Simulation summary

DD-PBE0 on HSE06 geometries run on wurtzite GaN (space group P63mc), Fe on Ga's site next to S on N's site, charge +1, spin 5/2, about C3v symmetry, nucleus: Ga with 4 N at 1.94 to 1.96 Å, 3.23 Å from the atom with the most spin, mean of 6 alike (remark: the isotropic part lacks core polarization) finished: ⁶⁹Ga isotropic hyperfine coupling = 8.14 MHz, ⁶⁹Ga anisotropic hyperfine parameter b (A∥ = a + 2b) = 1.19 MHz
r2SCAN on HSE06 geometries run on β-gallium sesquioxide (space group No. 12), vacancy–Ca defect pair (V_O–Ca_Ga), charge +3, spin 1, on the Ga site with 4 O at a mean 1.84 Å and the O site with 3 Ga at a mean 1.91 Å, about C1 symmetry, nucleus: Ga with 6 O at 1.92 to 2.07 Å, 2.07 Å from the atom with the most spin, mean of 2 alike (remark: the isotropic part lacks core polarization; in a test radical the isotropic part was over 25% off the all-electron value) finished: ⁶⁹Ga isotropic hyperfine coupling = -24.5 MHz, ⁶⁹Ga anisotropic hyperfine parameter b (A∥ = a + 2b) = -0.31 MHz
PBEsol on HSE06 geometries run on zinc-blende GaP (space group F-43m), Sn on P's site, charge +1, spin 1, about C3v symmetry, nucleus: Ga with 3 P at 2.35 Å and 1 Sn at 2.53 Å, 2.53 Å from the atom with the most spin (remark: the ground state is unsure; rough, as it's sensitive to the k-mesh; the isotropic part lacks core polarization) finished: ⁶⁹Ga isotropic hyperfine coupling = -31.5 MHz, ⁶⁹Ga anisotropic hyperfine parameter b (A∥ = a + 2b) = -1.08 MHz
r2SCAN on HSE06 geometries run on gallium monoarsenide, Sn–N defect pair (Sn_Ga–N_As), charge 0, spin 1/2, about C3v symmetry, nucleus: Ga with 4 As at 2.45 to 2.46 Å, 6.47 Å from the atom with the most spin, mean of 3 alike (remark: a mean over unlike nuclei or directions; the isotropic part lacks core polarization; in a test radical the isotropic part was over 25% off the all-electron value) finished: ⁶⁹Ga isotropic hyperfine coupling = 84.2 MHz, ⁶⁹Ga anisotropic hyperfine parameter b (A∥ = a + 2b) = 4.41 MHz